First-principles data

Na2HgSiSSe3 (Cm) by r2SCAN => formation energy -0.81 eV/atom
HgAt₂ (I-42d) by LDA => bulk modulus 15 GPa
Pb₃P₂Se₆ (P-3), -1% uniaxial strain parallel to [1-100] by PBEsol => hole mass (harmonic mean over directions) 0.285 m_e, energy relative to the unstrained cell 0.168 meV/atom, uniaxial stress, positive in tension -0.186 GPa
Cr₄SrSe₈ (R-3m), without spin polarization by MN15-L => density of states within about 0.4 eV of the Fermi level 1.352 states/eV per atom
Zn₂BeMgSe₄ (Ama2) by r2SCAN => volume 22.0 Å³/atom
Be₄CsAs₃ (P4/mmm) by GLLB-SC => mean electron effective mass 0.37 m_e
RbSnBi (P63mc) by LDA (remark: without LO-TO splitting) => highest zone-center phonon frequency 152 cm-1
Si2H8NO2P (P21/c) by r²SCAN+D3(BJ)-ATM => static dielectric constant 4.9
PdBa₂S (Imma) by r2SCAN => volume 33.6 Å³/atom
Al₆CuNiRh₂ (Amm2) by PET-OMat-S (machine-learned potential) (remark: without LO-TO splitting) => highest zone-center phonon frequency 381 cm-1
GaBNAs (Cmm2) by mTASK (remark: doubtful) => hole mass (harmonic mean over directions) 0.812 m_e
SrB₂PbO₆ (R-3) by BEEF-vdW => hole mass (harmonic mean over directions) 2.947 m_e
In3GaTe2Se2 (R3m) by HLE17 => mean electron effective mass 0.16 m_e
RbHg2AlTe4 (I222) by PET-OMAD-S+D3(BJ) (machine-learned potential) (remark: doubtful: it relaxed to a cell whose proportions differ from the given one's by over 8%) => lowest optical phonon at the zone centre (negative if imaginary) 14.53 cm⁻¹
LaB6 (Pm-3m) by PBEsol => density of states within about 0.4 eV of the Fermi level 0.138 states/eV per atom, shear modulus (Hill average) 135.0 GPa, Young's modulus (Hill average) 324.1 GPa, Poisson's ratio (Hill average) 0.201, longitudinal speed of sound in a polycrystal 8.663 km/s, transverse speed of sound in a polycrystal 5.301 km/s; vs lab value: Young's modulus 478.56 GPa (293 K), Poisson's ratio 0.2
N3Cl (Cmc21), at 1 GPa by HSE06+D3 => lattice constant a 5.614 Å, lattice constant b 11.52 Å, lattice constant c 4.132 Å, density 1.925 g/cm³, mean distance to the nearest neighbour 1.304 Å, shortest distance from Cl to its first shell of neighbours 1.717 Å
Pt₄Sr₃BaTe₄ (C2/m), +0.5% uniaxial strain parallel to [010] by r2SCAN => energy relative to the unstrained cell 0.144 meV/atom, uniaxial stress, positive in tension 0.374 GPa
Ga₂Al₃MnY₃ (P-62m) by MACE-MPA-0 (machine-learned potential) => bulk modulus 77 GPa
CrMgRbCsH₆ (P3m1), spins antiparallel between neighbouring (10-11) planes by HSEsol => calculated band gap 2.04 eV
AgAl5 (P-3m1) by EAM (force field) => elastic constant C44 25.50 GPa, Poisson's ratio (Hill average) 0.357, longitudinal speed of sound in a polycrystal 5.541 km/s, transverse speed of sound in a polycrystal 2.615 km/s, elastic Debye temperature 343.3 K
GaCr (Fd-3m) by HISS => largest spin moment on one atom 4.094 μB
Li2HgGeS2Se2 (Fmm2), -2% biaxial strain in the (001) plane by HSE06 => mean electron effective mass 0.20 m_e
SnTi₂S₄Te₂ (Cm) by r²SCAN+rVV10 => density of states within about 0.2 eV of the Fermi level 0.244 states/eV per atom
Co₂PtGeSi₂ (Amm2) by PET-OMat-S (machine-learned potential) => volume 14.1 Å³/atom
Cu₇Rh (Fm-3m), (001) in-plane biaxial strain of +1% by r²SCAN+rVV10 => density of states within about 0.2 eV of the Fermi level 0.430 states/eV per atom, energy relative to the unstrained cell 0.956 meV/atom, mean in-plane stress, positive in tension 1.272 GPa
LaCo (P63/mmc), +1% biaxial strain in the (0001) plane by PBEsol+SOC => density of states within about 0.2 eV of the Fermi level 0.690 states/eV per atom, largest spin moment on one atom 0.712 μB, largest orbital moment on one atom, in size 0.027 μB
Zn2HgS2Te (I-4m2), at 6 GPa by PBEsol => calculated smallest direct gap 0.558 eV
Ni₂ZrGe₃ (I4/mmm) by BEEF-vdW => density of states within about 0.4 eV of the Fermi level 0.419 states/eV per atom
Ba4AlInSn2P2 (Pm) by PBEsol => volume 34.4 Å³/atom
NbTiGe₂Si₂ (C2), -0.8% uniaxial strain parallel to [010] by optB88-vdW => density of states within about 0.2 eV of the Fermi level 0.338 states/eV per atom, energy relative to the unstrained cell 0.631 meV/atom, uniaxial stress, positive in tension -1.746 GPa
BaSrCdP2 (Cmc21) by HSE06 => calculated smallest direct gap 1.595 eV
SnCu₂Zr (P6₃/mmc), (0001) in-plane biaxial strain of -3.6% by PBEsol => density of states within about 0.2 eV of the Fermi level 0.181 states/eV per atom, energy relative to the unstrained cell 39.70 meV/atom, mean in-plane stress, positive in tension -10.91 GPa